r2SCAN run on Cs2PbBr2ClI (I4mm) finished: one-third of the trace of the high-frequency dielectric tensor = 3.334, isotropically averaged refractive index n(λ → ∞) = 1.826
r²SCAN+D4 run on Ga4P3As (P3m1), under biaxial strain of -0.5% in the (11-20) plane finished: one-third of the trace of the high-frequency dielectric tensor = 9.544, isotropically averaged refractive index n(λ → ∞) = 3.089
TPSS run on Mg2AgInS4 (Cm) finished: electron effective mass = 0.20 m_0
vdW-DF-cx run on Ir2InGa (P4/mmm) (remark: doubtful: it includes the strain energy of another functional's geometry) finished: ΔEf = -0.20 eV per atom
r2SCAN run on Nb2MoAu (Fm-3m) finished: calculated band gap = 0.00 eV
N12 run on CaTiIrIn (F-43m) finished: K0 = 120 GPa
r2SCAN run on BaPtAs (P-6m2) finished: atomic volume = 26.1 Å³/atom
PET-OMat-S (machine-learned potential) run on LiVCoAl (F-43m), +1.2% biaxial strain in the (001) plane finished: lowest zone-center optical phonon frequency (negative if imaginary) = 221.1 1/cm
r2SCAN run on HgCd3Se3Te (P3m1), lattice fixed to that of HgZn3Se3Te (remark: without LO-TO splitting) finished: highest optical phonon frequency at Γ = 238 1/cm
LAK run on ZrTiTe4 (C2/m), P = 1 GPa finished: near-Fermi-level density of states (DOS, window half-width ≈ 0.2 eV) = 0.304 states/eV per atom
DD-PBE0 run on Ca2SnGeSe4 (P2/m), under biaxial strain of -1.5% in the (001) plane finished: calculated direct band gap = 1.510 eV
PBEsol+U run on La2Cr2O3S2 (I4/mmm) (remark: not the ground state) finished: largest atomic spin magnetic moment = 3.767 μB
evGW0@r²SCAN run on Ba2Sr2P2O (I4/mmm), -1% biaxial strain in the (001) plane finished: calculated band gap = 1.39 eV
HSE06 run on HfTiCu (P4/nmm) finished: lowest zone-center optical phonon frequency (negative if imaginary) = 76.28 1/cm
M06-HF run on YSbO3 (R3m), lattice fixed to that of InSbO3 finished: calculated direct band gap = 10.80 eV
HSE06 run on Li2HgSnSeTe3 (Cm) finished: cell parameter a = 8.788 Å, b-axis lattice constant = 8.955 Å, lattice parameter c = 7.658 Å, volumetric mass density = 5.317 g/cm³, average nearest-neighbor distance = 2.641 Å, angle β between the conventional lattice vectors a and c = 124.5 degrees
PBEsol run on Cu2AgAu (P2/m) finished: S-wave velocity of the polycrystalline material = 1.830 km s⁻¹, Debye temperature from elastic constants = 253.0 K
HSE06 run on Sb2O3 (P-42_1c) finished: calculated band gap = 3.48 eV [observed: Sb2O3 (senarmontite, Fd-3m): band gap 4.2 eV]
HSE06 run on BaAgPO4 (I-4) finished: calculated band gap = 4.10 eV
r2SCAN run on stannite-type Cu2HgGeS4, (110) in-plane biaxial strain of +1%, no out-of-plane cell relaxation finished: average nearest-neighbor distance = 2.317 Å, shortest Hg–neighbor distance in the first coordination shell = 2.581 Å, longest Hg bond length in the first coordination shell = 2.586 Å
r2SCAN run on Li2BaTiO4 (I-42m) finished: cell parameter a = 5.439 Å, lattice parameter c = 7.185 Å, volumetric mass density = 4.110 g/cm³, average nearest-neighbor distance = 1.994 Å, shortest O–neighbor distance in the first coordination shell = 1.826 Å, longest O bond length in the first coordination shell = 1.826 Å
MACE-MPA-0 (machine-learned potential) run on BaSrLaRuO6 (R3), under uniaxial strain of +3% in the [11-20] direction (remark: not the ground state) finished: lowest zone-center optical phonon frequency (negative if imaginary) = 64.03 1/cm
LDA run on Al2In2P3Sb (Pmm2) finished: shear modulus (VRH average) = 35.11 GPa, Hill Young's modulus EH = 90.45 GPa, ω_max(Γ) of the simulation cell = 398.4 1/cm, mixing energy relative to In4P3Sb and Al4P3Sb in the Pmm2 structure = 12.16 meV per atom, ν (Hill average) = 0.288, empirical-model Hv = 5.302 GPa
LDA run on theta-Al2Cu finished: ΔEf = -0.19 eV per atom [observed: formation enthalpy -9.75 kcal/mol (298 K)]